Simulation summary

With r2SCAN meta-GGA, we obtain for AlCoGe [Pnma] an E_form of -0.2 eV atom⁻¹.
With SCAN, we obtain for MgTiN2 [R-3m] an E_form of -1.6 eV atom⁻¹.
With r2SCAN meta-GGA, we obtain for ordered PbTe0.5Se0.5 [R-3m] an E_form of -0.6 eV atom⁻¹.
With r2SCAN meta-GGA, we obtain for Mg3Ni [P42/mnm] an E_form of -0.1 eV atom⁻¹.
Calculations on O6PbSb2 [P-31m] with r2SCAN meta-GGA yield an E_form of -1.6 eV atom⁻¹.
Calculations on O7RuY3 [Amm2] with r2SCAN meta-GGA yield an E_form of -3.0 eV atom⁻¹.
Calculations on Ruddlesden–Popper Sr3V2O7 [I4/mmm] with r²SCAN+U yield an E_form of -3.0 eV atom⁻¹.
Calculations on ScRh2Si2 [I4/mmm] with r2SCAN meta-GGA yield an E_form of -1.1 eV atom⁻¹.
With HSE06 hybrid DFT, we obtain for ordered ZnSe0.75S0.25 [R3m] an E_form of -0.9 eV atom⁻¹.
Calculations on N2Sn2Th3 [C2/m] with r²SCAN+rVV10 yield an E_form of -1.4 eV atom⁻¹.
With r2SCAN meta-GGA, we obtain for BiSc6Se4 [Cmcm] an E_form of -1.5 eV atom⁻¹.
Calculations on ordered Ge0.5Si0.5S2 [I-4] with r2SCAN meta-GGA yield an E_form of -0.6 eV atom⁻¹.
Calculations on hexagonal FeGe with r2SCAN meta-GGA yield an E_form of 0.0 eV atom⁻¹.
Calculations on wurtzite-stannite CdCu2Se4Si with HSE06 hybrid DFT yield an E_form of -0.5 eV atom⁻¹.
Calculations on L12 Co3Ti with r2SCAN meta-GGA yield an E_form of -0.2 eV atom⁻¹.
With r2SCAN meta-GGA, we obtain for Ca4Co3NiO24Si8 [P1] an E_form of -2.8 eV atom⁻¹.
Calculations on B4CrGd [Pbam] with r²SCAN+rVV10 yield an E_form of -0.7 eV atom⁻¹.
With r2SCAN meta-GGA, we obtain for V4Zn [I4/mmm] an E_form of 0.0 eV atom⁻¹.
Calculations on Cu2HgSiTe2Se2 [C2] with r²SCAN+rVV10 yield an E_form of -0.2 eV atom⁻¹.
With r2SCAN meta-GGA, we obtain for tetragonal tungsten bronze Ba3O15Ta5 an E_form of -3.3 eV atom⁻¹.
With r2SCAN meta-GGA, we obtain for CuHgSe2 [I-42d] an E_form of -0.2 eV atom⁻¹.
Calculations on CoF6Sr [R-3m] with r²SCAN+U yield an E_form of -2.8 eV atom⁻¹.
Calculations on CaN2Pb [P-4m2] (without spin polarization) with r2SCAN meta-GGA yield an E_form of 0.0 eV atom⁻¹.
Calculations on CuNbO3 [C2/m] with r²SCANh yield an E_form of -2.2 eV atom⁻¹.
With r2SCAN meta-GGA, we obtain for In9Rh4Y11 [Cmmm] an E_form of -0.8 eV atom⁻¹.
With r2SCAN meta-GGA, we obtain for AsS4Th5 [Immm] an E_form of -1.9 eV atom⁻¹.
Calculations on Ba4Zn [I4/mmm] with r2SCAN meta-GGA yield an E_form of -0.1 eV atom⁻¹.
With r2SCAN meta-GGA, we obtain for B4Co3Mn [Pm] an E_form of -0.3 eV atom⁻¹.
With r²SCAN+U, we obtain for CaCoF5 [C2/c] an E_form of -3.1 eV atom⁻¹.
With r²SCAN+rVV10, we obtain for Cs3PrSb2O6 [P-3m1] an E_form of -2.1 eV atom⁻¹.
With r2SCAN meta-GGA, we obtain for AgInMg2Te4 [I-42m] an E_form of -0.7 eV atom⁻¹.
With r2SCAN meta-GGA, we obtain for GaIr2O6 [P321] an E_form of -1.1 eV atom⁻¹.